Computed values

trirutile-type NiTa2O6, point defect Mo_Ni, site fraction 1/4 by DFT-r2SCAN → net spin moment of the cell 8 μB, largest spin moment on one atom 1.848 μB
monoclinic Br1 Ca1 I2 Rb1 in P2_1/m, point defect S_Br, site fraction 1/6 by DFT-r2SCAN → net spin moment of the cell 1 μB
monoclinic Ca6 S5 in C2/m, point defect Sb_S (site 3 of 3), site fraction 1/15 by MGGAC → net spin moment of the cell 0.996 μB, largest spin moment on one atom 0.020 μB
CsGdMnSe3 in Cmcm, I substituting for Se (next to 2 Mn), 1 in 18 by DFT-PBEsol (remark: not the ground state) → net spin moment of the cell 71 μB, largest spin moment on one atom 6.997 μB
reidite (ZrSiO4) in I41/a, Fe substituting for Si, 1 in 8 by DFT-PBEsol → net spin moment of the cell 4 μB, largest spin moment on one atom 2.847 μB
CrAuF6 in R-3, Cd substituting for Cr, 1 in 4 by DFT-PBEsol → net spin moment of the cell 6 μB, largest spin moment on one atom 1.578 μB
pyrite-type GeN2 in Pa-3, Nb substituting for Ge, 1 in 16 by r2SCAN+D3(BJ)-ATM → net spin moment of the cell 1 μB, largest spin moment on one atom 0.546 μB
baddeleyite-type TiO2 in P2_1/c, point defect Mn_Ti, site fraction 1/8 by DFT-PBEsol → net spin moment of the cell 3 μB, largest spin moment on one atom 2.448 μB